Calculated properties

Compound  Case  Functional  Remark  Result
vapor-phase conversion of WHCl5 and SiH4 into WH2Cl4 and SiH3Cl by exchange of ligands  -  r2SCAN-D4 on a saddle from the learned potential OrbMol-v2  not checked against measurements; DFT didn't confirm this saddle  singlet TS electronic energy with respect to the isolated reactants 12.1 kJ/mol
protolysis reaction TiCl4(g) + CH3C(O)OH(g) → Ti(CH3C(O)O)Cl3(g) + HCl(g)  -  PW6B95-D3(BJ) on a saddle from the learned potential OrbMol-v2  not checked against measurements; DFT didn't confirm this saddle  singlet TS electronic energy with respect to the isolated reactants 9.6 kJ/mol
the gas-phase oxidative addition Ru(CH3)Cp(CO) + Cl2 → Ru(CH3)CpCl2(CO)  -  PBE0-D3(BJ) on a saddle from the learned potential OrbMol-v2  not checked against measurements; DFT didn't confirm this saddle  singlet TS electronic energy with respect to the isolated reactants -102.6 kJ/mol
vapor-phase conversion of In(C2H5)2(CH3) and Zn(C2H5)2 into In(C2H5)3 and Zn(C2H5)(CH3) by exchange of ligands  -  PBE0-D3(BJ) on a saddle from the learned potential OrbMol-v2  not checked against measurements; DFT didn't confirm this saddle  singlet TS electronic energy with respect to the isolated reactants -31.0 kJ/mol
gas-phase oxidative addition Cu(hfac) + NH3 → CuH(hfac)(NH2)  hfac: hexafluoroacetylacetonate  r2SCAN-D4 on a saddle from the learned potential OrbMol-v2  not checked against measurements; DFT didn't confirm this saddle  E(TS) − E(separated reactants), triplet path 233.6 kJ/mol
vapor-phase conversion of GaF3 and SnCl4 into GaClF2 and SnCl3F by exchange of ligands  -  r2SCAN-D4 on a saddle from the learned potential OrbMol-v2  not checked against measurements; DFT didn't confirm this saddle  saddle-point electronic energy relative to the reactant asymptote on the singlet PES (step 2 of 2) -84.5 kJ/mol
the gas-phase ligand exchange Ir(Me-amd)(CO)2 + Al(CH3)3 → Ir(CH3)(CO)2 + Al(Me-amd)(CH3)2  Me-amd: N,N'-dimethylacetamidinate  PW6B95-D3(BJ) on a saddle from the learned potential OrbMol-v2  not checked against measurements; DFT didn't confirm this saddle  saddle-point electronic energy relative to the reactant asymptote on the singlet PES (step 2 of 2) -142.8 kJ/mol
gas-phase protolysis Pt(CH3)3Cp + HCl → Pt(CH3)3Cl + CpH  -  PBE0-D3(BJ) on a saddle from the learned potential OrbMol-v2  not checked against measurements; DFT didn't confirm this saddle  singlet TS electronic energy with respect to the isolated reactants 33.1 kJ/mol